Calculated properties

* Ca2Mn2O5 in Pbam: r2SCAN+U compression modulus 122 GPa